HfTa2ZrSi4 (Pmm2), +1% biaxial strain in the (001) plane by r2SCAN → a-axis lattice constant 3.071 angstrom, lattice parameter b 8.592 angstrom, c-axis length 5.152 angstrom, density ρ 9.087 g/cm3, average distance from each atom to its closest neighbor 2.732 angstrom, minimum distance from Hf to its nearest neighbors 2.822 angstrom
rutile titania by PBEsol (remark: without LO-TO splitting) → maximum zone-center phonon frequency (no LO-TO splitting) 794 cm⁻¹; vs experiment: highest zone-centre phonon = 826 cm⁻¹ (rutile, single crystal, B2g mode)
B1 aluminium phosphide by GFN1-xTB (tight binding) → bulk modulus 87 GPa; vs experiment: AlP (F-43m): bulk modulus = 95 GPa
ZrSi2O6 (C2) by PBEsol → volume 15.5 Å3/atom